DFT results

Formula  Symmetry  Case  Theory  Remark  Result
V_O + H near the interface of a-Al2O3 on a-SiO2  -  2.1 Å into the amorphous Al2O3 from interface 1  r²SCAN  one site in one model; an unsure charge correction; a lower structure may be missing; not checked against measurements  passivation reaction energy (negative if exothermic) exchanging atoms with H2 molecules (Fermi level at mid-gap of amorphous Al2O3) -0.33 eV
4H-carborundum  -  Cd(Si), 4H polytype, hexagonal (h) Si site, charge +1, 3 unpaired electrons  PBEsol  its small supercell probably lowers the symmetry; from a small supercell, whose images affect the defect strongly; sensitive to a small gap between the defect's levels; one k-point may split these falsely by several percent  on-site force constant of Cd (softest direction) 12.3 eV/Å²; on-site force constant of Cd (intermediate direction) 12.6 eV/Å²; on-site force constant of Cd (stiffest direction) 12.8 eV/Å²
amorphous Ga-Zn oxide (Ga:Zn = 5:1)  -  O atom (bonded to 1 Ga and 2 Zn; 3.61 Å from the defect) at interstitial H (charge +1; as a hydroxyl; nearest metals Ga at 2.4 Å, Ga at 2.5 Å, Ga at 2.9 Å, Ga at 3.0 Å and Ga at 3.0 Å)  LAK on r2SCAN geometries  such values missed their lab check; a learned potential made the glass  quadrupole coupling C_Q of ¹⁷O 4.71 MHz
reaction Si(SiH3)(OH)2-SiH3 + H2O (Si-Si cleavage, aqueous, Si cluster model)  -  no further explicit waters, etchant at 1 mol/L, direct path with no adduct  r2SCAN-D4/SMD//B3LYP-D4  this method missed its lab check  Gibbs energy barrier at 25 °C (largest rise from the reactants or any minimum reached first) 135.0 kJ/mol; log10 of the Eyring rate per bond in s⁻¹ (25 °C, in pure water) -10.9
layered hexagonal ZnO alloyed with Cd (8.33% of the cation sublattice), flat layers imposed  -  clamped to the wurtzite phase's (0001) plane at +3% biaxial strain, one quasi-random Zn44Cd4O48 cell  PBEsol  not checked against measurements  lattice constant a 3.357 Å; lattice constant c 4.693 Å
surface-fluorinated α-Al2O3(0001), 10.2 F nm⁻²  -  reaction Al(en)* + 3 F* → Al vacancy + AlF3(en)(g) (en = ethylenediamine) at a top Al atom (originally bonded to 3 F and 3 O), in a rebuilt form of the surface, 1.37 nm² cell  HSE06-D3(BJ)//r2SCAN+rVV10  not checked against measurements; a state may be metastable; the surface has many rebuilt forms, and lower ones may exist  desorption energy of the etch product 5.83 eV
cubic lanthanum sesquioxide  -  Mg(La), on the 8a site with 6 O neighbours at a mean 2.45 Å  r²SCAN  -  distance from the Mg atom to its nearest neighbour, O (charge +2) 2.00 Å; displacement of the Mg atom from the lattice site (charge +2) 0.62 Å; distance from the Mg atom to its nearest neighbour, O (charge +1) 2.06 Å; displacement of the Mg atom from the lattice site (charge +1) 0.52 Å; distance from the Mg atom to its nearest neighbour, O (charge -1) 2.11 Å; displacement of the Mg atom from the lattice site (charge -1) 0.34 Å
ordered AlSb0.125As0.875  F-43m  Na(i), an ordered alloy, with the pure elements as reservoirs  r2SCAN with HSE06 band edges  a lower state may be missing; not checked against measurements  formation energy with Fermi level in mid gap 0.54 eV; most stable charge with Fermi level in mid gap 1 e